formula	system	theory	remark	overall free-energy barrier ΔG‡ (25 °C, largest climb from the reactants or any earlier minimum) [kJ/mol]	log10 of the Eyring rate constant per bond (s⁻¹) at 25 °C and 1 M etchant
cleavage of the Si–N bond of the silicon nitride cluster model Si(OH)₃-NH₂ by NH₃ in aqueous solution	3 additional explicit water molecules, 1 M etchant, associative mechanism	ωB97M-V/C-PCM//B3LYP-D4	this method missed its lab check; ωB97M-V's Si-N barriers are far below those from measured etch rates	59.2	2.4
the aqueous cleavage of the Si-O bond of SiF3-OSiH3 (a cluster model of SiO2) by HF2⁻	6 further explicit waters, etchant at 1 mol/L, associative path	LC-ωPBE-D3(BJ)/SMD//B3LYP-D4	this method missed its lab check	31.8	7.2